Simulation summary

bare W(100), one impact of a neutral 25 eV He atom, incident along the normal, on a line that passes 1.87 Å from W at the top and 0.60 Å from W 1.5 Å below the top, slab at 0 K, at the moment of the greatest force on the projectile | r²SCAN molecular dynamics (remark: one trajectory, not a mean) | total force on the impinging particle 66.0 eV/Å | distance from the impinging particle to its closest tungsten neighbor 1.09 Å | vertical distance of the projectile below the host's top atom (negative above it) 0.71 Å | kinetic energy E_kin of the bombarding particle 7.37 eV
(100)-oriented Si slab with a 2×1 reconstruction and every dimer atom singly terminated by Br, one impact of a neutral 50 eV Ar atom, incident along the normal, aimed at a point 0.1 Å from the highest atom, which is Br, on a line that passes 0.10 Å from Br 2.1 Å above the top and 0.70 Å from Si at the top, slab at 0 K, at the moment of the greatest force on the projectile | r²SCAN molecular dynamics (remark: one trajectory, not a mean) | total force on the impinging particle 120.6 eV/Å | distance from the impinging particle to its closest bromine neighbor 1.35 Å | vertical distance of the projectile below the host's top atom (negative above it) -3.32 Å | kinetic energy E_kin of the bombarding particle 6.62 eV
free sheet of graphene, one impact of a neutral 25 eV Ar atom, incident along the normal, on a line that passes 1.10 Å from C at the top and 1.11 Å from C at the top, slab at 0 K, at the moment of the greatest force on the projectile | r²SCAN molecular dynamics (remark: one trajectory, not a mean) | total force on the impinging particle 25.6 eV/Å | distance from the impinging particle to its closest carbon neighbor 1.83 Å | vertical distance of the projectile below the host's top atom (negative above it) -1.17 Å | kinetic energy E_kin of the bombarding particle 7.58 eV
clean monoclinic HfO2(-111) surface, one impact of a neutral 5 eV Cl atom, incident along the normal, aimed at a point 0.1 Å from the highest Hf atom, on a line that passes 1.69 Å from O at the top and 0.10 Å from Hf 0.9 Å below the top, slab at 0 K, at the moment of the greatest force on the projectile | r²SCAN molecular dynamics (remark: one trajectory, not a mean) | total force on the impinging particle 23.0 eV/Å | distance from the impinging particle to its closest hafnium neighbor 1.86 Å | vertical distance of the projectile below the host's top atom (negative above it) -0.94 Å | kinetic energy E_kin of the bombarding particle 0.05 eV
bare Pt(111) slab, one impact of a neutral 6.8 eV Xe atom, incident axis tilted 30° from the surface normal, two top-layer Pt atoms 0.83 and 1.94 Å off axis, slab T = 0 K, at the time step of largest force on the projectile | r²SCAN molecular dynamics (remark: one trajectory, not a mean) | total force on the impinging particle 14.7 eV/Å | distance from the impinging particle to its closest platinum neighbor 2.11 Å | vertical distance of the projectile below the host's top atom (negative above it) -1.76 Å | kinetic energy E_kin of the bombarding particle 1.41 eV
initially bare Cu(111), after adding 9.1 Cl per nm², one impact of a neutral 50 eV Ar atom, incident along the normal, aimed at a point 0.1 Å from the middle of the widest gap between the top atoms, on a line that passes 0.09 Å from Cu 0.5 Å below the top and 1.39 Å from Cu 2.5 Å below the top, slab at 0 K, at the moment of the greatest force on the projectile | r²SCAN molecular dynamics (remark: the pseudopotentials make the closest collision's repulsion too high; one trajectory, not a mean) | total force on the impinging particle 136.7 eV/Å | distance from the impinging particle to its closest copper neighbor 1.22 Å | vertical distance of the projectile below the host's top atom (negative above it) -0.60 Å | kinetic energy E_kin of the bombarding particle 5.26 eV
bare Ru(0001) slab, one impact of a neutral 25 eV F atom, 0° off normal, aimed 0.1 Å from the uppermost Ru, initial line of flight 0.10 Å from top Ru and 1.48 Å from Ru at depth 2.0 Å, T_sub = 0 K, at the time step with the largest force on the projectile | r²SCAN molecular dynamics (remark: one trajectory, not a mean) | total force on the impinging particle 123.4 eV/Å | distance from the impinging particle to its closest ruthenium neighbor 1.17 Å | vertical distance of the projectile below the host's top atom (negative above it) -1.14 Å | kinetic energy E_kin of the bombarding particle 1.35 eV